Simulation summary

the (101̄1) hexagonal CrSi₂ surface (non-spin-polarized) was studied in DFT (r2SCAN) (remark: may be polar), where its surface energy σ equals 2.34 J/m2.
the (105) CaCo₂Si₂ surface [I4/mmm, #139] (non-spin-polarized) was studied in r2SCAN+rVV10, where its surface energy σ equals 1.85 J/m2.
the (0001) CaYCuAs₂ surface [P6₃mc, #186] was studied in DFT (r2SCAN), where its surface energy σ equals 1.12 J/m2.
Within DFT (r2SCAN), the (210) Y₂In surface [Pnma, #62] is found to have a surface energy σ of 0.99 J/m2.